MgAl₂SiN₄ (space group Pc, No. 7) / r²SCAN+rVV10 / energy of formation -1.52 eV/atom
La₃Ir₂Zn (space group Pnma, No. 62) / DFT-r2SCAN / volume 25.4 Å³/atom
HfGe (space group Fm-3m), (100) surface / DFT-r2SCAN / work function 4.40 eV
(102)-oriented PbGe₄O₁₀ surface (space group Pnnm, No. 58) / r²SCAN+rVV10 (remark: about 0.4 eV less on a face of like energy) / semilocal ionisation energy 8.15 eV / semilocal electron affinity 6.86 eV
LiMg₂₆Se₂₆I (space group F-43m, No. 216) / DFT-PBEsol / net moment 0.00 μB/atom
(100)-oriented Zn₉O₈(OH)F surface (space group Pm, No. 6) / r²SCAN+D3 / semilocal ionisation energy 8.04 eV / semilocal electron affinity 6.66 eV
Rh₂SiAs (space group Pmn2₁, No. 31) / DFT-r2SCAN / bulk modulus 191 GPa
Ca₁₅CuO₁₆ (space group Immm, No. 71) / r²SCAN0 / energy of formation -3.04 eV/atom